Computed values

When NiCuAl2 (Fm-3m) is calculated with EAM (force field), the volume per atom is 14 Å³ per atom.
We ran HSE on a (001)-oriented Mo2IrNiGe2 surface (P-4m2) (6.3 Å film) and found that its work function is 4.2 eV.
We ran GGA-PBEsol on a (100)-oriented Ag2Al surface (C2/c) (14.2 Å film) and found that its work function is 4.3 eV.
When Ga2AlB2P5 (Cm) is calculated with GGA-PBEsol (remark: without LO-TO splitting), the highest optical phonon frequency at Γ is 708 cm⁻¹.